Cu solute at the Σ9(221)[1-10] STGB in fcc Al, areal solute density 1/0.96 nm⁻² by DFT-r2SCAN (remark: only its sign was checked against measurements) → change in Griffith work of interfacial separation per solute atom (Rice-Wang, negative if embrittling), solute at the energetically preferred site on either fracture surface 0.23 eV, areal change in separation energy caused by the solute, for the most favorable site on either fracture surface 0.04 J/m2
C interstitial solute at the Sigma 3 (112) symmetric tilt grain boundary with [1-10] tilt axis in CsCl-type RhAl, areal solute density 1/0.87 nm⁻² by DFT-PBEsol (remark: not checked against measurements) → ΔW_sep per solute atom (Rice-Wang), as-cleaved solute site, negative for embrittlement 0.06 eV